Q: What does r2SCAN give for interstitial O near the interface of amorphous Al2O3 on amorphous InGaZn4O7 (0.6 Å into the amorphous InGaZn4O7 from interface 2, bonded to 1 In + 1 O + 1 Zn at charge 0, bonded to 1 Al + 2 In + 1 Zn at charge -2) (remark: one site in one model; shallow levels aren't counted)?
A: The stable charge state at the VBM of amorphous InGaZn₄O₇ is 0.00 e and the most stable charge state when EF lies at the CBM of a-InGaZn₄O₇ is -2 e.

Q: What does TASK give for O vacancy with added N near the amorphous HfO₂/amorphous InGaZn₄O₇ interface (6.7 Å into the amorphous InGaZn4O7 from interface 1) (remark: one site in one model; shallow levels aren't counted; includes a wider rearrangement of the stack)?
A: The stable charge state at the VBM of amorphous InGaZn₄O₇ is 3 e and the most stable charge state when EF lies at the CBM of a-InGaZn₄O₇ is -1 e.